First-principles data

Within DFT-HSE06, a pair made of a tin dopant on a hafnium site and a calcium dopant on a hafnium site (Sn_Hf–Ca_Hf) in monoclinic HfO2 (P2_1/c, #14) (charge -1, spin 1/2, about C1 symmetry, nucleus: Sn with 6 O at 2.00 to 2.13 Å, part of the defect, 2.0 Å from the atom with the most spin) (remark: this charge is never the stable one) is found to have a net spin on the atom (in its Voronoi cell) of -0.007 electrons, a net s spin on the atom (in its PAW sphere) of -0.003 electrons, a net p spin on the atom (in its PAW sphere) of -0.006 electrons, a net d spin on the atom (in its PAW sphere) of -0.002 electrons and a net f spin on the atom (in its PAW sphere) of 0.001 electrons.